Zr₂ZnAl (P4/mmm) / r2SCAN meta-GGA / shear modulus 26.3 GPa / tensile modulus 73.0 GPa / Poisson coefficient 0.39 / density 6.09 g/cm3 / bulk modulus B 109 GPa / universal elastic anisotropy (A_U) 45
Pt₅SnGe (P4/mmm) / r2SCAN meta-GGA / shear modulus 72.6 GPa / tensile modulus 196 GPa / Poisson coefficient 0.35 / density 16.9 g/cm3 / bulk modulus B 214 GPa / universal elastic anisotropy (A_U) 0.27
ScTaRu2 (P4/mmm) / r2SCAN meta-GGA / shear modulus 108 GPa / tensile modulus 275 GPa / Poisson coefficient 0.27 / density 11.1 g/cm3 / bulk modulus B 202 GPa / universal elastic anisotropy (A_U) 0.27
CrSn(BO3)2 (P-1) / r²SCAN+U / shear modulus 71.6 GPa / tensile modulus 184 GPa / Poisson coefficient 0.29 / density 4.74 g/cm3 / bulk modulus B 130 GPa / universal elastic anisotropy (A_U) 1.2
Ag₃Fe(CN)₆ (P3̄1m) / r2SCAN meta-GGA / shear modulus 10.2 GPa / tensile modulus 26.9 GPa / Poisson coefficient 0.32 / density 3.09 g/cm3 / bulk modulus B 8.5 GPa / universal elastic anisotropy (A_U) 20
NdAl₂Ge₂ (P3̄m1) / r2SCAN meta-GGA / shear modulus 40.2 GPa / tensile modulus 102 GPa / Poisson coefficient 0.28 / density 5.25 g/cm3 / bulk modulus B 76.1 GPa / universal elastic anisotropy (A_U) 1.0
CoV₂O₆ (P2₁/c) / r²SCAN+U / shear modulus 51.5 GPa / tensile modulus 135 GPa / Poisson coefficient 0.31 / density 4.60 g/cm3 / bulk modulus B 117 GPa / universal elastic anisotropy (A_U) 2.0
Sc2PtCu2 (Immm) / r2SCAN meta-GGA / shear modulus 34.7 GPa / tensile modulus 95.0 GPa / Poisson coefficient 0.37 / density 8.31 g/cm3 / bulk modulus B 118 GPa / universal elastic anisotropy (A_U) 2.4